DFT results

When CoNiB (Fdd2) is calculated with PBEsol, the bulk modulus is 254 GPa.

When GaZn3Y3La (R3m) is calculated with r²SCAN, the bulk modulus is 61 GPa.

When Hf3Ir3GaGe2 (P-62m) is calculated with PET-OMAD-S (machine-learned potential), the bulk modulus is 192 GPa.

We ran PBEsol on Ba2Pt5Au5 (Pmmm) and found that its bulk modulus is 140 GPa.

When V3Te2 (I4/mmm) is calculated with rVV10, the bulk modulus is 59 GPa.

When Sn4Pd3 (R-3m) is calculated with SevenNet-0 (machine-learned potential), the bulk modulus is 84 GPa.

We ran CAM-B3LYP on CsBr2 (C2/m) and found that its bulk modulus is 8 GPa.

When CoAl12 (Im-3) is calculated with MACE-MPA-0 (machine-learned potential), the bulk modulus is 81 GPa.